First-principles data

[r²SCAN with semicore states] a-In–Ga–Zn–O with cation ratio In:Ga:Zn = 1:3:6, Zn atom (bonded to 4 O at 1.88 to 2.00 Å), quenched sample no. 5, free of defects (remark: such values missed their lab check; a learned potential made the glass): C_Q(⁶⁷Zn) = -18.3 MHz
[LAK on r²SCAN geometries] amorphous In-Ga-Zn oxide (In:Ga:Zn = 2:1:3), Zn atom (neighbours O at 1.91, 1.93, 1.99 and 2.01 Å; nearest metal Zn at 2.95 Å; 3.49 Å from the defect) at an O vacancy (charge +2; the missing O was bonded to 2 In and 2 Zn; nearest metals Zn at 1.8 Å, In at 2.6 Å, Zn at 2.6 Å, In at 2.7 Å and In at 3.4 Å) (remark: such values missed their lab check; a learned potential made the glass; includes a lasting rearrangement of the glass): C_Q(⁶⁷Zn) = -21.6 MHz, quadrupolar asymmetry = 0.32
[HSE06 on r²SCAN geometries] amorphous In-Ga-Zn oxide (In:Ga:Zn = 2:1:2), Zn atom (bonded to 4 O; 2.28 Å from the defect) at interstitial H (charge +1; as a hydroxyl; nearest metals Zn at 2.3 Å, Ga at 2.5 Å, Zn at 2.5 Å, In at 2.7 Å and Ga at 2.9 Å) (remark: such values missed their lab check; a learned potential made the glass): C_Q(⁶⁷Zn) = 25.2 MHz
[DFT-r2SCAN] amorphous oxide of Ga and Zn in the atomic ratio 1:2, Zn atom (with a share of the trapped electrons; neighbours O at 1.96, 2.00 and 2.17 Å; nearest metal Ga at 2.47 Å; 1.97 Å from the defect) at an O vacancy (charge 0; the missing O was bonded to 1 Ga and 3 Zn; nearest metals Ga at 1.4 Å, Zn at 2.0 Å, Zn at 2.4 Å, Zn at 2.5 Å and Ga at 3.4 Å) (remark: such values missed their lab check; a learned potential made the glass; includes a lasting rearrangement of the glass): C_Q(⁶⁷Zn) = 20.8 MHz, quadrupolar asymmetry = 0.53